Calculations on cubic AcInF6 (Fm-3m) with r2SCAN yield an electron DOS effective mass of 0.62 m0, a Nc at room temperature of 1.2e+19 cm⁻³, a spacing of the two lowest CBs of 3.06 eV, a hole effective mass mh* of 1.5 m0, a m*_DOS,h of 11 m0 and an effective density of states in the valence band at room temperature of 9.7e+20 cm⁻³.

With r2SCAN+rVV10, we obtain for rhombohedral Sr2AuP (R3m) an electron DOS effective mass of 0.94 m0, a Nc at room temperature of 2.3e+19 cm⁻³, a spacing of the two lowest CBs of 1.85 eV, a hole effective mass mh* of 5.2 m0, a m*_DOS,h of 9.5 m0 and an effective density of states in the valence band at room temperature of 7.3e+20 cm⁻³.

Calculations on orthorhombic LiBiUS4 (Imma) with r2SCAN+rVV10 yield an electron DOS effective mass of 4.9 m0, a Nc at room temperature of 2.7e+20 cm⁻³, an energy of the next same-spin conduction band above the lowest conduction band of 0.00 eV, a hole effective mass mh* of 2.4 m0, a m*_DOS,h of 6.2 m0 and an effective density of states in the valence band at room temperature of 3.9e+20 cm⁻³.

Calculations on monoclinic Na2CrCl4 (P2_1/c) with r2SCAN+U yield an electron DOS effective mass of 5.6 m0, a Nc at room temperature of 3.3e+20 cm⁻³, an energy of the next same-spin conduction band above the lowest conduction band of 0.03 eV, a hole effective mass mh* of 12 m0, a m*_DOS,h of 8.5 m0 and an effective density of states in the valence band at room temperature of 6.2e+20 cm⁻³.

With r2SCAN, we obtain for rhombohedral Y3Mg2VS8 (R-3m) an electron DOS effective mass of 2.5 m0, a Nc at room temperature of 1e+20 cm⁻³, an energy of the next same-spin conduction band above the lowest conduction band of 1.00 eV, a hole effective mass mh* of 7.7 m0, a m*_DOS,h of 6.7 m0 and an effective density of states in the valence band at room temperature of 4.3e+20 cm⁻³.

Calculations on monoclinic Rb3LiCe2Se6 (C2/m) with r2SCAN+rVV10 yield an electron DOS effective mass of 27 m0, a Nc at room temperature of 3.6e+21 cm⁻³, a spacing of the two lowest CBs of 0.00 eV, a hole effective mass mh* of 3.0 m0, a m*_DOS,h of 8.6 m0 and an effective density of states in the valence band at room temperature of 6.3e+20 cm⁻³.

With r2SCAN+rVV10, we obtain for triclinic NbBr5 (P-1) an electron DOS effective mass of 6.2 m0, a Nc at room temperature of 3.8e+20 cm⁻³, a spacing of the two lowest CBs of 0.04 eV, a hole effective mass mh* of 3.1 m0, a m*_DOS,h of 4.6 m0 and an effective density of states in the valence band at room temperature of 2.5e+20 cm⁻³.

With r2SCAN+rVV10, we obtain for orthorhombic Na2PbBr4 (Cmmm) an electron DOS effective mass of 1.3 m0, a Nc at room temperature of 3.6e+19 cm⁻³, a spacing of the two lowest CBs of 0.53 eV, a hole effective mass mh* of 1.7 m0, a m*_DOS,h of 2.8 m0 and an effective density of states in the valence band at room temperature of 1.2e+20 cm⁻³.

Calculations on monoclinic Tl2YUSe4 (P2/m) with r2SCAN+rVV10 yield an electron DOS effective mass of 2.1 m0, a Nc at room temperature of 7.7e+19 cm⁻³, an energy of the next same-spin conduction band above the lowest conduction band of 0.05 eV, a hole effective mass mh* of 0.88 m0, a m*_DOS,h of 3.6 m0 and an effective density of states in the valence band at room temperature of 1.7e+20 cm⁻³.

With r2SCAN+rVV10, we obtain for C10H10BiN11 (Cmc21) an electron DOS effective mass of 6.0 m0, a Nc at room temperature of 3.6e+20 cm⁻³, a spacing of the two lowest CBs of 0.00 eV, a hole effective mass mh* of 5.3 m0, a m*_DOS,h of 8.6 m0 and an effective density of states in the valence band at room temperature of 6.4e+20 cm⁻³.

With r2SCAN, we obtain for orthorhombic RbMgPO4 (Pna2_1) an electron DOS effective mass of 0.49 m0, a Nc at room temperature of 8.7e+18 cm⁻³, a spacing of the two lowest CBs of 1.64 eV, a hole effective mass mh* of 7.7 m0, a m*_DOS,h of 7.1 m0 and an effective density of states in the valence band at room temperature of 4.7e+20 cm⁻³.

Calculations on trigonal K2LiMnH6 (P-3m1) with r2SCAN yield an electron DOS effective mass of 2.2 m0, a Nc at room temperature of 8.5e+19 cm⁻³, an energy of the next same-spin conduction band above the lowest conduction band of 0.13 eV, a separation between the spin-up and spin-down conduction band minima of 0.44 eV, a hole effective mass mh* of 41 m0 and a m*_DOS,h of 20 m0.

Calculations on orthorhombic Li2HgSnF8 (Cmmm) with r2SCAN yield an electron DOS effective mass of 0.68 m0, a Nc at room temperature of 1.4e+19 cm⁻³, a spacing of the two lowest CBs of 2.33 eV, a hole effective mass mh* of 2.7 m0, a m*_DOS,h of 8.4 m0 and an effective density of states in the valence band at room temperature of 6.1e+20 cm⁻³.

With r2SCAN, we obtain for monoclinic Ba3La2UN6 (C2/m) an electron DOS effective mass of 1.4 m0, a Nc at room temperature of 4.3e+19 cm⁻³, a spacing of the two lowest CBs of 0.55 eV, a hole effective mass mh* of 0.88 m0, a m*_DOS,h of 2.4 m0 and an effective density of states in the valence band at room temperature of 9.6e+19 cm⁻³.

Calculations on monoclinic Li2AuNpO6 (C2/m) with r2SCAN yield an electron DOS effective mass of 7.8 m0, a Nc at room temperature of 5.5e+20 cm⁻³, a spacing of the two lowest CBs of 0.00 eV, a hole effective mass mh* of 1.7 m0, a m*_DOS,h of 3.1 m0 and an effective density of states in the valence band at room temperature of 1.4e+20 cm⁻³.

Calculations on Na2PaBr6 (P-31c) with r2SCAN+rVV10 yield an electron DOS effective mass of 23 m0, a Nc at room temperature of 2.7e+21 cm⁻³, an energy of the next same-spin conduction band above the lowest conduction band of 0.00 eV, a separation between the spin-up and spin-down conduction band minima of 0.38 eV, a m*_DOS,h of 25 m0 and an effective density of states in the valence band at room temperature of 3.1e+21 cm⁻³.